First-principles data

Task: estimate the r²SCAN result for substitutional As on a threefold-coordinated C site with three Si neighbors near the 4H-SiC/SiO₂ interface (polar faces) (1.0 Å into the 4H-SiC from interface 2, the C face, (000-1), of 4H-SiC against SiO2) (remark: one site in one model; the same calculation in HSE06 missed its lab check).
Answer: E(+1/0) − E_V in terms of the 4H-SiC valence band edge 0.00 eV